[r2SCAN] Al2Nb3Pt4 (C2/m): states at Fermi level with spin-orbit coupling = 0.36 per eV per atom, cohesive energy with spin-orbit coupling = 6.04 eV/atom
[r2SCAN] As2CuHf (P4/nmm): states at Fermi level with spin-orbit coupling = 0.36 per eV per atom
[r2SCAN] CrLi3S8U3 (R-3m): states at Fermi level with spin-orbit coupling = 0.22 per eV per atom
[r2SCAN] PuNi3-type Ir3Y: states at Fermi level with spin-orbit coupling = 0.88 per eV per atom, cohesive energy with spin-orbit coupling = 6.46 eV/atom